{"compound": "Fe₂InMoN", "space_group": "No. 123", "method": "r2SCAN+rVV10", "remark": "doubtful: it includes the strain energy of another functional's geometry", "enthalpy of formation [eV atom⁻¹]": -0.1}
{"compound": "CGe₂Si₄Sn", "space_group": "No. 6", "method": "r2SCAN", "enthalpy of formation [eV atom⁻¹]": 0.3}
{"compound": "Ag₄Au", "space_group": "No. 71", "method": "PBEsol", "enthalpy of formation [eV atom⁻¹]": 0.0}
{"compound": "RbK3Na2Sb2", "space_group": "P3m1", "method": "r2SCAN-L", "enthalpy of formation [eV atom⁻¹]": -0.5}